Computed values

theta-Al2O3 in C2/m, No. 12, complex of a substitutional Ga impurity at the Al site and a substitutional F impurity at the O site, charge 0, spin 1/2, on the Al site with 4 O at a mean 1.77 Å and the O site with 3 Al at a mean 1.83 Å, about Cs symmetry, nucleus: O with 1 Ga at 1.89 Å and 3 Al at 1.89 to 1.92 Å, 1.89 Å from the atom with the most spin | PBEsol on HSE06 geometries (remark: this charge is never the stable one) | Fermi contact hyperfine coupling a_iso of ¹⁷O -121 MHz | anisotropic ¹⁷O hyperfine coupling constant b (A∥ = a + 2b) -13.5 MHz | quadrupolar coupling constant χ of oxygen-17 -1.23 MHz | site spin magnetisation (Voronoi-cell integration) 0.092 electrons
monoclinic HfO2 in P21/c, S on O's site next to Sn on Hf's site, charge -1, spin 1/2, on the O site with 3 Hf at a mean 2.08 Å, about C1 symmetry, nucleus: O with 3 Hf at 2.11 to 2.19 Å, 2.46 Å from the atom with the most spin | r2SCAN on HSE06 geometries (remark: this charge is never the stable one; in a test radical the isotropic part was over 25% off the all-electron value) | Fermi contact hyperfine coupling a_iso of ¹⁷O -34.9 MHz | anisotropic ¹⁷O hyperfine coupling constant b (A∥ = a + 2b) -4.26 MHz
c-In2O3, substitutional Mo impurity at the In site, charge +2, spin 1/2, on the In site with 6 O at a mean 2.19 Å, about C2 symmetry, nucleus: O with 1 Mo at 1.93 Å and 3 In at 2.29 to 2.36 Å, 1.93 Å from the atom with the most spin, mean of 2 alike | PBEsol on HSE06 geometries | Fermi contact hyperfine coupling a_iso of ¹⁷O -6.96 MHz | anisotropic ¹⁷O hyperfine coupling constant b (A∥ = a + 2b) -6.77 MHz | quadrupolar coupling constant χ of oxygen-17 2.09 MHz | site spin magnetisation (Voronoi-cell integration) 0.047 electrons
baddeleyite (ZrO2), complex of a substitutional N impurity at the O site and a substitutional Al impurity at the Zr site, charge +1, spin 1/2, on the O site with 3 Zr at a mean 2.09 Å, about C1 symmetry, nucleus: O with 1 N at 1.39 Å and 3 Zr at 2.16 to 2.37 Å, 1.39 Å from the atom with the most spin | r2SCAN on HSE06 geometries (remark: this charge is never the stable one; in a test radical the isotropic part was over 25% off the all-electron value) | Fermi contact hyperfine coupling a_iso of ¹⁷O -24.1 MHz | anisotropic ¹⁷O hyperfine coupling constant b (A∥ = a + 2b) -24.1 MHz
beta-Ga2O3, substitutional Ca impurity at the Ga site, charge +1, spin 1, on the Ga site with 6 O at a mean 2.00 Å, about C1 symmetry, nucleus: O with 3 Ga at 1.91 to 2.06 Å, 4.92 Å from the atom with the most spin | r2SCAN on HSE06 geometries (remark: in a test radical the isotropic part was over 25% off the all-electron value) | Fermi contact hyperfine coupling a_iso of ¹⁷O -40.9 MHz | anisotropic ¹⁷O hyperfine coupling constant b (A∥ = a + 2b) -30.1 MHz
alpha-quartz SiO2, complex of a substitutional Hf impurity at the Si site and a substitutional As impurity at the Si site, charge 0, spin 1/2, about C1 symmetry, nucleus: O with 1 As at 1.72 Å and 1 Hf at 1.97 Å, 1.72 Å from the atom with the most spin | r2SCAN on HSE06 geometries (remark: this charge is never the stable one; in a test radical the isotropic part was over 25% off the all-electron value) | Fermi contact hyperfine coupling a_iso of ¹⁷O -8.25 MHz | anisotropic ¹⁷O hyperfine coupling constant b (A∥ = a + 2b) -5.36 MHz
rutile TiO2 in P42/mnm, No. 136, substitutional Ni impurity at the Ti site, charge +2, spin 1, about Cs symmetry, nucleus: O with 1 Ni at 1.86 Å and 2 Ti at 2.20 to 2.22 Å, with the most spin, mean of 2 alike | PBEsol on HSE06 geometries (remark: a lower, rearranged state exists; the ground state is unsure; not a gapped ground state in this method) | Fermi contact hyperfine coupling a_iso of ¹⁷O -10.8 MHz | anisotropic ¹⁷O hyperfine coupling constant b (A∥ = a + 2b) -41.3 MHz | quadrupolar coupling constant χ of oxygen-17 -4.17 MHz | site spin magnetisation (Voronoi-cell integration) 0.578 electrons
HfZrO4 in Pc, Ti on Hf's site next to interstitial H, polar orthorhombic phase, Hf and Zr in alternate (001) planes, charge 0, spin 1/2, about C1 symmetry, nucleus: O with 1 Hf at 2.03 Å, 1 Zr at 2.12 Å, 1 H at 2.14 Å and 1 Ti at 2.15 Å, 2.15 Å from the atom with the most spin | PBEsol on HSE06 geometries | Fermi contact hyperfine coupling a_iso of ¹⁷O 2.91 MHz | anisotropic ¹⁷O hyperfine coupling constant b (A∥ = a + 2b) -1.35 MHz | quadrupolar coupling constant χ of oxygen-17 1.46 MHz | site spin magnetisation (Voronoi-cell integration) 0.010 electrons
MgO in Fm-3m, Ag on Mg's site, charge 0, spin 1/2, about D4h symmetry, nucleus: O with 5 Mg at 2.09 to 2.13 Å and 1 Ag at 2.14 Å, 2.14 Å from the atom with the most spin, mean of 2 alike | DD-PBE0 on HSE06 geometries | Fermi contact hyperfine coupling a_iso of ¹⁷O -58.5 MHz | anisotropic ¹⁷O hyperfine coupling constant b (A∥ = a + 2b) -25.9 MHz | quadrupolar coupling constant χ of oxygen-17 -3.87 MHz | site spin magnetisation (Voronoi-cell integration) 0.148 electrons